Computed values

We ran r²SCAN on the point defect Ga_Si (next to 2 Si) in Y₃Si₄ [No. 63] (1 of 16 replaced) and found that its density of states within about 0.4 eV of the Fermi level is 0.376 states/eV per atom. When PdCuZn2 [P4/mmm] is calculated with BEEF-vdW, the density of states within about 0.4 eV of the Fermi level is 0.334 states/eV per atom. When Hf4C2SO [C2/m] is calculated with LDA, the density of states within about 0.4 eV of the Fermi level is 0.265 states/eV per atom. We ran HSEsol on ZrHf₂Sc₃N₆ [No. 12] and found that its density of states within about 0.4 eV of the Fermi level is 0.207 states/eV per atom. We ran r²SCAN+SOC on CuAu₆Pd [No. 123] and found that its density of states within about 0.4 eV of the Fermi level is 0.311 states/eV per atom. We ran r²SCAN on the point defect Nb_Zr in CuAgZr [No. 187] (1 of 12 replaced) and found that its density of states within about 0.4 eV of the Fermi level is 0.584 states/eV per atom. When titanium(IV) telluride (TiTe₂) [No. 186] is calculated with HSE06+D3(BJ) (remark: doubtful), the density of states within about 0.4 eV of the Fermi level is 0.265 states/eV per atom. When the neutral point defect Cu_Al (site 5 of 5) in Al₅Cu₅Ag₂ [No. 156] (48-atom host supercell) is calculated with OFR2, the density of states within about 0.4 eV of the Fermi level is 0.318 states/eV per atom. We ran r²SCAN on In3NAsSb [Cm] and found that its density of states within about 0.4 eV of the Fermi level is 0.107 states/eV per atom. We ran r²SCAN on the point defect Au_Pd (6-fold site) in AlPdLu [No. 157] (1 of 9 replaced) and found that its density of states within about 0.4 eV of the Fermi level is 0.562 states/eV per atom. When the point defect Zn_Ga in GaCo₄La [No. 187] (1 of 6 replaced) is calculated with HSE (remark: doubtful: the cells may be in different spin or electronic states, so their differences needn't come from the stated change), the density of states within about 0.4 eV of the Fermi level is 0.405 states/eV per atom, the spin polarisation near the Fermi level is -29.51 %, the net spin moment of the cell is 36.56 μB and the largest spin moment on one atom is 1.924 μB. When Zn₆AuCu₂Ta₃ [No. 65] is calculated with BEEF-vdW, the density of states within about 0.4 eV of the Fermi level is 0.380 states/eV per atom and the energy of mixing from TaCuZn2 and TaAuZn2 in the P4/mmm structure is -0.428 meV/atom. When the point defect Ca_Ba (site 1 of 2) in Ru₂Ba₃NaO₉ [No. 164] (1 of 6 replaced) is calculated with r²SCAN, the density of states within about 0.4 eV of the Fermi level is 0.637 states/eV per atom. We ran SOGGA on the neutral point defect V_C (site 6 of 8) in TaSiC₂ [No. 160] (48-atom host supercell) and found that its density of states within about 0.4 eV of the Fermi level is 0.280 states/eV per atom. We ran r²SCAN on the point defect Zn_Si in ThCr2Si2-type Ir₂GdSi₂ (1 of 10 replaced) (remark: not the ground state) and found that its density of states within about 0.4 eV of the Fermi level is 0.306 states/eV per atom, its spin polarisation near the Fermi level is 0.20 %, its net spin moment of the cell is 35.27 μB and its largest spin moment on one atom is 7.076 μB. We ran r²SCAN+SOC on Rh₆LaSe₈ [No. 148] and found that its density of states within about 0.4 eV of the Fermi level is 0.426 states/eV per atom.